DFT results

Hf₈Ir₂AgAu in I4/mmm by r2SCAN+SOC (remark: doubtful: it includes the strain energy of another functional's geometry) => alloy formation enthalpy from the P4/mmm parent compounds Hf₄IrAu and Hf₄IrAg -2.829 meV atom⁻¹